Formula	Case	Method	Remark	Activation energy Ea referenced to the adsorbed state [eV]	ETS relative to the separated reactants [eV]
Si0.5Ge0.5(100)-(2×1) with the dangling bond of each dimer atom saturated by one H	reaction SiH4 → SiH3* + H* (opening one of the surface's Si-Ge bonds), A = 1.22 nm² per cell	HSE06-D3(BJ)//r2SCAN+rVV10	r2SCAN+rVV10 missed its lab check on barriers; one random arrangement of the alloy	2.12	1.80